Computed values

K₂Ni₄TeSe₃ [Amm2] was studied in HSE06 (remark: doubtful: the reference from which the result counts may be unsound), where its energy of mixing from KNi2Te2 and KNi2Se2 in the I4/mmm structure equals -36.01 meV/atom. A (11-20) surface slab of BaPdAs (about 9 Å thick, with Pt for the outermost Pd) was studied in HSE06, where its work function equals 3.4 eV. Within PBEsol, the Ta₃W₂Mo₃(010) surface [Immm] (11.2 Å film) (remark: doubtful) is found to have a density of states within about 0.2 eV of the Fermi level of 0.603 states/eV per atom. Within WC, LaPd₂Ga₂ [P4/nmm] is found to have a density of states within about 0.2 eV of the Fermi level of 0.711 states/eV per atom. Within rev-vdW-DF2, a neutral Au vacancy in AuCu5 [Cmmm] (36-atom cell, Au-rich) (remark: doubtful: it includes the strain energy of another functional's geometry) is found to have a defect formation energy of 1.3 eV. A neutral Al-on-Ir antisite defect (site 3 of 3) in La₂Ir₄AlSn₃ [P-4m2] (30-atom cell, from the pure elements) was studied in PET-MAD-S 1.6 (machine-learned potential), where its defect formation energy equals 0.9 eV. Os₂O₂Br₃Cl [C2] was studied in rev-vdW-DF2, where its volume equals 20 Å³/atom. MgEr₂ [I4/mmm] was studied in WC, where its net moment equals 1.5 μB/atom. Within r2SCAN, an O-for-N substitution (next to 2 Hf, 2 Ti and 2 Zr) in HfZr₂TiN₂ [Amm2] (1 in 8) is found to have a lattice constant a of 3.221 Å, a lattice constant b of 7.681 Å, a lattice constant c of 7.261 Å, a mean distance from the doped site to its 6 nearest neighbours of 2.221 Å and a change in volume per atom of -0.028 %. Within PBEsol, a neutral Te-on-Hg antisite defect in CsRbHgTe [F-43m] (32-atom cell, from the pure elements) is found to have a defect formation energy of 0.9 eV. A neutral missing O atom (site 1 of 5) in Ba₂OsHO₆ [Cm] (30-atom cell) was studied in HSE06 (remark: not the ground state; doubtful), where its calculated widest gap near the Fermi level equals 1.408 eV. A Pb-for-Bi substitution in LaBiRu₂O₆ [R3] (1 in 4) was studied in r2SCAN, where its lattice constant a equals 5.694 Å, its lattice constant c equals 13.21 Å, its mean distance from the doped site to its 6 nearest neighbours equals 2.579 Å and its change in volume per atom equals 0.203 %. Sr₂AgAl [P2₁/m] was studied in LDA (remark: doubtful: it includes the strain energy of another functional's geometry), where its energy of formation equals -0.2 eV/atom. ordered Ta₀.₅Nb₀.₅S₂ [C2/m] was studied in LDA, where its density of states within about 0.4 eV of the Fermi level equals 0.662 states/eV per atom. Within HSE06, Cd5Se3Te2 [I-4m2] is found to have a lattice constant a of 4.471 Å, a lattice constant c of 31.45 Å, a density of 5.569 g/cm³, a mean distance to the nearest neighbour of 2.708 Å and a shortest distance between two atoms of 2.678 Å. A Cu-for-Fe substitution in CaIrFeGe₂ [I-4m2] (1 in 5) was studied in PBEsol, where its substitution energy equals -0.1 eV. Neutral Li in an interstitial position in hexagonal Ge₂Bi₂Te₅ [P-3m1] (36-atom cell, from the pure elements) was studied in MS2 (remark: doubtful: it includes the strain energy of another functional's geometry), where its defect formation energy equals -1.1 eV. A Fe-for-Cu substitution (site 2 of 3) in Ca₂Cu₄AlGe₃ [C222] (1 in 12) was studied in HSE12s, where its density of states within about 0.4 eV of the Fermi level equals 0.327 states/eV per atom, its spin polarisation near the Fermi level equals -0.29 % and its largest spin moment on one atom equals 3.571 μB. Within optPBE-vdW, Hf₄Zr₃C₂N₅ [Cm] is found to have a density of states within about 0.4 eV of the Fermi level of 0.279 states/eV per atom. Ce substituting for Ba (site 1 of 2) in Ba2WO5 [Pnma] (1 in 8) was studied in PBEsol, where its substitution energy equals 0.6 eV. Within BLYP, a Mn-for-Lu substitution in fergusonite lutetium tantalate [C2/c] (1 in 4) is found to have a calculated widest gap near the Fermi level of 0.878 eV and a calculated gap between filled and empty levels of 0.878 eV. The (100) surface of YRuSn3 [I4mm] (7.0 Å film) was studied in HSE06 (remark: doubtful: the cell's symmetry or starting geometry may have kept it from a lower structure), where its work function equals 4.2 eV. pyrite-type PbO2 [Pa-3] was studied in OFR2, where its calculated band gap equals 0.0 eV. Measurements on PbO2 (β, P42/mnm) find an optical gap of 1.7 eV. Within PBEsol, a Se-for-Te substitution in Hf₅Te₄ [I4/m] (1 in 12) is found to have a substitution energy of -0.6 eV.